Computed values

r2SCAN+rVV10 gives the band of the Si-O stretch of OH bonded to Hf and Si (2 modes per cell) at the reacting site after the step O-H* + HfCl4 → O-HfCl3* + HCl on Si(111), with one OH on each top Si atom (1.2 nm² cell) (remark: an idealized termination; the product may have lower forms) a lower end of the band's harmonic frequency range of 707 cm-1, a harmonic wavenumber of the highest mode in the band of 733 cm-1, a harmonic frequency ω seen with the IR field perpendicular to the surface plane of 730 cm-1 and a harmonic vibrational wavenumber for polarisation in the surface plane of 714 cm-1.

r2SCAN+rVV10 gives the band of the bend of OH bonded to Sn (the lower in wavenumber of 2 such; 2 modes per cell) at the reacting site before the step Sn-O-H* + HfCl4 → Sn-O-HfCl3* + HCl (earlier: SnCl4 binds at O-H and loses Cl as HCl, then H2O replaces the grafted group's Cl with OH, releasing HCl (three times)) on α-cristobalite SiO2(101) with 4.9 single silanols per nm² (1.6 nm² cell) (remark: such values missed their lab check in r2SCAN+rVV10) a lower end of the band's harmonic frequency range of 859 cm-1, a harmonic wavenumber of the highest mode in the band of 889 cm-1, a harmonic frequency ω seen with the IR field perpendicular to the surface plane of 859 cm-1 and a harmonic vibrational wavenumber for polarisation in the surface plane of 883 cm-1.

r2SCAN+rVV10 predicts that the band of the antisymmetric C-H stretch of CH2 bonded to C and Ru (2 modes per cell) at the reacting site after the step Ru(dmbd)(CO)3 → Ru(dmbd)(CO)2* + CO (dmbd = 2,3-dimethylbutadiene) on β-Si3N4(0001) surface terminated with 6.0 NH2 and 6.0 NH per nm² (1.5 nm² cell) (remark: such values missed their lab check in r2SCAN+rVV10; the product may have lower forms) has a lower end of the band's harmonic frequency range of 3155 cm-1 and a harmonic wavenumber of the highest mode in the band of 3185 cm-1.

r2SCAN+rVV10 gives the band of the bend of CH bonded to two C and N (the higher in wavenumber of 2 such; 2 modes per cell) at the reacting site after the step SiH3(NiPr2) → SiH3* + NiPr2* on clean Mo(110) (1.1 nm² cell) (remark: such values missed their lab check in r2SCAN+rVV10; the product may have lower forms) a lower end of the band's harmonic frequency range of 1319 cm-1 and a harmonic wavenumber of the highest mode in the band of 1334 cm-1.